Computed values

| crystal | space group | functional | bulk modulus K [GPa] |
|---|---|---|---|
| O3-nickel dioxide | - | r2SCAN+U | 65 |
| cubic zirconium oxysulfide | - | r²SCAN | 143 |
| CrV3N4 | P-6m2 | r²SCAN | 363 |
| Al<sub>5</sub>Au<sub>3</sub>Sc<sub>2</sub> | Cmc2<sub>1</sub>, #36 | r²SCAN | 113 |